First-principles data

compound; space group; system; measured; theory; remark; result
NiAs-type SV; -; -; formation enthalpy -188 kJ/mol, or -0.974 eV/atom (B8, 298 K); TPSS; -; enthalpy of formation -0.90 eV/atom
monoclinic Ge4HfNi4Ti2Zr; #6; -; -; PBEsol; -; average volume per atom 15.5 Å^3/atom
orthorhombic GeO4Pt; #65; -; -; r²SCAN; -; "density 9.012 g/cm³; average nearest-neighbour interatomic distance 1.912 angstrom; unit cell dimension a 6.339 angstrom; lattice parameter b 6.350 angstrom; c-axis length 3.037 angstrom; mean bond length between the Ge site and its 6 nearest neighbours 1.906 angstrom"
tetragonal Al2CaZn2; #123; -; -; PBEsol; without LO-TO splitting; ω_max(Γ) 312 cm-1
hexagonal CdPRb; #194; -; -; PBEsol; -; calculated energy band gap 0.25 eV
hexagonal As2AuBa2In; #187; -; -; SevenNet-0 (machine-learned potential); -; average volume per atom 30.7 Å^3/atom
monoclinic Ag2GeMgSeTe3; #8; -; -; r²SCAN; -; enthalpy of formation -0.37 eV/atom
tetragonal AtLa3O4; #123; -; -; AM05; doubtful; hole effective mass (harmonic mean over directions) 2.196 m0
tetragonal ordered Mg0.25Hg0.75S; #115; -; -; PBEsol; -; "C33 67.54 GPa; C44 24.52 GPa; Voigt-Reuss-Hill Poisson ratio ν_VRH 0.374; polycrystalline longitudinal sound velocity 3.578 km s⁻¹; transverse wave speed cT in a polycrystalline solid 1.603 km s⁻¹; θD from elastic constants 184.9 K"
BaSr2Bi2; P-3m1; -; -; B1WC; -; calculated energy band gap 1.06 eV
monoclinic SSeTe2Zn4; #8; +1.5% uniaxial strain along [010]; -; LDA; -; average volume per atom 23.9 Å^3/atom
trigonal GaInTe; #156; -2% uniaxial strain along [0001]; -; r²SCAN; -; lowest zone-center optical phonon frequency (negative if imaginary) 64.74 cm-1
CaPd2Sn; P4/mmm; -; -; HSE06; without LO-TO splitting; ω_max(Γ) 215 cm-1
trigonal MgTe6Zn5; #156; -; -; r²SCAN; without LO-TO splitting; ω_max(Γ) 289 cm-1
LiAgCl2; P-4m2; -; -; PET-MAD-S 1.6 (machine-learned potential); -; average volume per atom 23.4 Å^3/atom
tetragonal CeO4Sn; #123; -1.5% biaxial strain in the (001) plane; -; HSE06; -; calculated energy band gap 2.22 eV